Computed values

4H-SiC, N–Cl defect pair (NC–ClC), 4H polytype, charge +1, spin 1/2, on the hexagonal site of C and the hexagonal site of C, about C1 symmetry, nucleus: C with 4 Si at 1.83 to 1.90 Å, 1.83 Å from the atom with the most spin | r²SCAN on HSE06 geometries (remark: in a test radical the isotropic part was over 25% off the all-electron value) | isotropic HFCC for ¹³C 30.1 MHz | dipolar ¹³C hyperfine coupling constant T (A∥ = a_iso + 2T) 2.26 MHz